Crystal & Case & Theory & Remark & Result \\
\hline
the aqueous equilibrium [MnCl(H2O)5]²⁺ + Cl⁻ ⇌ [MnCl2(H2O)4]⁺ + H2O & - & ωB97M-V/C-PCM//B3LYP-D4 with no outer waters & the same calculation in ωB97M-V/SMD missed its lab check & log10 of the binding constant at 25 °C 14.6 \\
formation of [CoF2(H2O)4]⁺ from [CoF(H2O)5]²⁺ and F⁻ in water with loss of H2O & - & ωB97M-V/SMD//B3LYP-D4 with 12 explicit outer waters & this method missed its lab check; the method's mean absolute error on like measurements is 1.8 log units & log10 of the binding constant at 25 °C -0.3; standard Gibbs energy of reaction at 25 °C 1.5 kJ/mol \\
the aqueous equilibrium [Cu(H2O)6]²⁺ + C4H4O4²⁻ ⇌ [Cu(C4H4O4)(H2O)5] + H2O & ligand, in any protonation state: succinate & ωB97M-V/SMD//B3LYP-D4 with 12 explicit outer waters & this method missed its lab check; the method's mean absolute error on like measurements is 1.8 log units & log10 of the binding constant at 25 °C 6.8; standard Gibbs energy of reaction at 25 °C -38.7 kJ/mol \\
the aqueous equilibrium [In(H2O)6]³⁺ + HS⁻ ⇌ [In(HS)(H2O)5]²⁺ + H2O & ligand, in any protonation state: sulfide & PBE0-D3(BJ)/SMD//B3LYP-D4 with 12 explicit outer waters & the same calculation in ωB97M-V/SMD missed its lab check; the method's mean absolute error on like measurements is 2.2 log units & log10 of the binding constant at 25 °C 9.5 \\